Computed values

[RPBE on r2SCAN+rVV10 geometries] a shorted capacitor of wurtzite Al0.67Sc0.33N (0001) between Ti-ended TiN(111) electrodes, 8 cation planes thick, ordered alloy with zigzag chains of the rarer cation, rock-salt TiN strained to fit the film, abrupt single-domain model, with 1/3 N removed and 1/3 O added for each outermost cation at its top interface, polarized away from the top interface (remark: not checked against measurements; the electrode is strained by up to 5.6%; includes any change in the interface's reconstruction): interface N replacement energy vs. the stoichiometric interface and N2 and O2 at 0 K (uncorrected) = -2.03 eV per N replaced